{"compound": "BaMnTeO6", "space_group": "P312", "system": "temperature: 300", "method": "Boltzmann equation in PET-OMat, on a structure that the potential relaxed and DFT didn't", "remark": "without scattering by spins", "bb component of the lattice thermal conductivity tensor at 300 K (BTE with MLIP force constants) [W m⁻¹ K⁻¹]": 6.27, "lattice thermal conductivity along [001] at 300 K obtained by solving the BTE with MLIP force constants [W m⁻¹ K⁻¹]": 3.64}
{"compound": "BaCr2O4", "space_group": "Pmmn", "system": "temperature: 300", "method": "Boltzmann equation in PET-OMat, on a structure that the potential relaxed and DFT didn't", "remark": "without scattering by spins", "bb component of the lattice thermal conductivity tensor at 300 K (BTE with MLIP force constants) [W m⁻¹ K⁻¹]": 5.31, "lattice thermal conductivity along [001] at 300 K obtained by solving the BTE with MLIP force constants [W m⁻¹ K⁻¹]": 16.98}
{"compound": "fingerite (Cu₁₁V₆O₂₆)", "system": "temperature: 300", "method": "Boltzmann equation in PET-OMat, on a structure that the potential relaxed and DFT didn't", "remark": "without scattering by spins", "bb component of the lattice thermal conductivity tensor at 300 K (BTE with MLIP force constants) [W m⁻¹ K⁻¹]": 1.14, "lattice thermal conductivity along [001] at 300 K obtained by solving the BTE with MLIP force constants [W m⁻¹ K⁻¹]": 1.75}
{"compound": "V₃MoO₆", "space_group": "R3", "system": "temperature: 300", "method": "Boltzmann equation in PET-OMat, on a structure that the potential relaxed and DFT didn't", "remark": "without scattering by spins", "bb component of the lattice thermal conductivity tensor at 300 K (BTE with MLIP force constants) [W m⁻¹ K⁻¹]": 12.82, "lattice thermal conductivity along [001] at 300 K obtained by solving the BTE with MLIP force constants [W m⁻¹ K⁻¹]": 12.79}